DFT results

Ge1 Pt6 Ta1 in P4/mmm was studied in PET-MAD-S 1.6 (machine-learned potential), where its Hill shear modulus equals 66.83 GPa, its aggregate Young's modulus Y (VRH) equals 179.1 GPa, its elastic stiffness coefficient c11 equals 286.0 GPa, its elastic stiffness coefficient c12 equals 143.4 GPa, its elastic stiffness coefficient c13 equals 138.4 GPa and its elastic stiffness coefficient c33 equals 265.4 GPa.